Calculated properties

At the r2SCAN+rVV10 level, Al(100) + 0.8 I/nm² (adsorbed on the bare surface) (1.27 nm² cell) (remark: from a provisional projection) shows an average back-bond ICOHP to Al before surface modification (bonds that stay intact, surface Al that receives 1 added I) of -2.06 eV and an avg. ICOHP (Al–Al back bonds, intact), after modification, surface Al bound to 1 added I of -1.87 eV.